First-principles data

PtTi3 [Pm-3n, No. 223] by OFR2 => theoretical electronic band gap 0.00 eV [measured: band gap 0 eV (A15, a metal, no gap)]
kotoite-type Cd3B2O6 by an optimally tuned hybrid with spin-orbit coupling => theoretical electronic band gap 4.38 eV